Calculated properties

amorphous InGaZnO4, O atom (bonded to 1 In, 1 Ga and 2 Zn; 2.68 Å from the defect) at an O vacancy holding one H (charge -1; as H on metal; the missing O was bonded to 1 In and 2 Zn; nearest metals Zn at 1.9 Å, In at 2.2 Å, Zn at 2.4 Å, Ga at 3.0 Å and Zn at 3.5 Å)
functional: r²SCAN
remark: such values missed their lab check; a learned potential made the glass; metals trap two of the electrons, and in HSE06 such forms are almost never as stable as charge +1
electric quadrupole coupling constant C_Q of the O-17 nucleus: -3.01 MHz
quadrupolar asymmetry: 0.42